Formula, Case, Functional, Remark, Result
clean (110) facet of W, "reaction MoO2Cl2 → MoO2Cl* + Cl* at a full inhibitor layer of butanal (bound by butanal → C4H7O* + ½ H2; 4.0 per nm²), less one molecule per cell,, 1.48 nm² cell", r2SCAN+rVV10, an unconfirmed saddle, partial charge of the reacting W atom at the transition state from Bader analysis 0.08 e; partial charge of the reacting Mo atom at the transition state from Bader analysis 1.47 e; partial charge of the reacting Cl atom at the transition state from Bader analysis -0.61 e
OH-terminated amorphous SiO₂ (4.1 OH nm⁻²), "reaction O-H* + WF6 → O-WF5* + HF at a full inhibitor layer of bis(dimethylamino)dimethylsilane (bound by SiMe2(NMe2)2 + H* → SiC4H12N* + C2H7N; 2.1 per nm²), less one molecule per cell,, 1.45 nm² cell", r2SCAN+rVV10, one patch of a glass that a learned potential made; the reference layer relaxed to a lower form; the slab has a lower form, partial charge of the reacting W atom at the transition state from Bader analysis 3.44 e; partial charge of the reacting F atom at the transition state from Bader analysis -0.72 e
amorphous WO3 with 4.1 OH per nm² (a model of tungsten's native oxide), "reaction BuPO3H2 → O2P(OH)Bu* + H* (by O-H scission; BuPO3H2 = butylphosphonic acid), 1.46 nm² cell", r2SCAN+rVV10, one patch of a glass that a learned potential made, partial charge of the reacting W atom at the transition state from Bader analysis 3.11 e; partial charge of the reacting H atom at the transition state from Bader analysis 0.66 e